DFT results

PtSnSe in Pca2_1, (100) slab, d_slab = 9.4 Å by r2SCAN (remark: doubtful: it includes the strain energy of another functional's geometry) => surface formation energy 1.0 J/m²
CuCoS2 in R-3m, (11-20) slab, d_slab = 11.6 Å by MACE-MPA-0 (machine-learned potential) => surface formation energy 0.7 J/m²
RbInP in C2/m, (010) surface, 6.2 Å film by r2SCAN+rVV10+SOC => surface formation energy 0.6 J/m²
BaPtZn3 in Cmc2_1, (010) slab, d_slab = 12.0 Å by vdW-DF-C09 (remark: doubtful: it includes the strain energy of another functional's geometry) => surface formation energy 1.1 J/m²
PuOF in P4/nmm, (100) surface, 5.9 Å film by r2SCAN (remark: doubtful: it includes the strain energy of another functional's geometry) => surface formation energy 0.8 J/m²
SrRuZnP in P4/nmm, (101) slab, d_slab = 11.1 Å by HSEsol+SOC (remark: doubtful: it includes the strain energy of another functional's geometry) => surface formation energy 0.9 J/m²
TiAgZnIn in P4mm, (110) slab, d_slab = 6.3 Å by r2SCAN => surface formation energy 1.2 J/m²
L12 PtNi3, (111) slab, d_slab = 8.3 Å by r2SCAN => surface formation energy 1.9 J/m²
Pt4CuSn in C2/m, (100) slab, d_slab = 8.8 Å by LDA (remark: doubtful: it includes the strain energy of another functional's geometry) => surface formation energy 1.9 J/m²
LiTaCoGa in F-43m, (110) slab, d_slab = 4.1 Å by MACE-MPA-0 (machine-learned potential) => surface formation energy 1.7 J/m²
MgCd4S5 in R3m, (11-20) surface, 8.2 Å film by r2SCAN => surface formation energy 0.5 J/m²
TaCoNi in I4mm, (100) slab, d_slab = 4.7 Å by r2SCAN (remark: doubtful: it includes the strain energy of another functional's geometry) => surface formation energy 3.1 J/m²
Li2AgAsS4 in I-42m, (100) slab, d_slab = 11.1 Å by r2SCAN+rVV10 => surface formation energy 0.6 J/m²
Mg3RhCu2 in P4/mmm, (110) slab, d_slab = 6.6 Å by HISS (remark: doubtful: it includes the strain energy of another functional's geometry) => surface formation energy 1.2 J/m²
Hf2IrSi2 in P4/mbm, (100) slab, d_slab = 9.3 Å by PET-MAD-S 1.6 (machine-learned potential) => surface formation energy 2.3 J/m²
VCo2NiSi5 in P3m1, (11-20) slab, d_slab = 5.6 Å by vdW-DF-C09 (remark: doubtful: it includes the strain energy of another functional's geometry) => surface formation energy 2.4 J/m²
TaCrAlC in P-6m2, (11-20) slab, d_slab = 4.5 Å by r2SCAN (remark: doubtful: the cell's symmetry or starting geometry may have kept it from a lower structure) => surface formation energy 2.7 J/m²
Hf2CoGe2 in P4/mbm, (100) slab, d_slab = 12.4 Å by r2SCAN => surface formation energy 1.8 J/m²
Co2Ni3Cu2 in I4mm, (100) slab, d_slab = 3.7 Å by EAM (force field) => surface formation energy 2.1 J/m²
LaPdCuGa in R3m, (11-20) slab, d_slab = 8.7 Å by AM05 (remark: doubtful: it includes the strain energy of another functional's geometry) => surface formation energy 1.3 J/m²
BaAgZn2 in R3m, (11-20) slab, d_slab = 4.5 Å by r2SCAN+SOC => surface formation energy 0.7 J/m²
RuWO5 in Pmma, (110) slab, d_slab = 4.0 Å by HSE06 (remark: doubtful: it includes the strain energy of another functional's geometry) => surface formation energy 1.3 J/m²
SrRu2Ge2 in I4/mmm, (101) surface, 7.9 Å film by PBEsol => surface formation energy 1.8 J/m²
SrSiAs2 in I-42d, (110) slab, d_slab = 12.6 Å by PBEsol => surface formation energy 0.6 J/m²
beta-LiAlH4, (001) slab, d_slab = 7.8 Å by r2SCAN => surface formation energy 0.2 J/m²
Y3Sc2 in C2/c, (001) surface, 12.4 Å film by LDA (remark: doubtful: it includes the strain energy of another functional's geometry) => surface formation energy 1.3 J/m²
ScCuSnS3 in Cmc2_1, (110) slab, d_slab = 3.6 Å by r2SCAN => surface formation energy 0.5 J/m²
Ti2RhN in R-3m, (11-20) slab, d_slab = 8.7 Å by HSE06 (remark: doubtful: it includes the strain energy of another functional's geometry) => surface formation energy 2.3 J/m²
rutile MoO2 in P42/mnm, (101) surface, 10.4 Å film by HSE06 (remark: doubtful: it includes the strain energy of another functional's geometry) => surface formation energy 1.4 J/m²
Sb5Se5S2 in C2/m, (100) slab, d_slab = 6.6 Å by BEEF-vdW (remark: doubtful: it includes the strain energy of another functional's geometry) => surface formation energy 0.3 J/m²
NaCl-type SnAs, (110) slab, d_slab = 16.2 Å by r2SCAN => surface formation energy 0.5 J/m²
Ti4FeRh in P4/mmm, (101) slab, d_slab = 8.6 Å by r2SCAN => surface formation energy 2.4 J/m²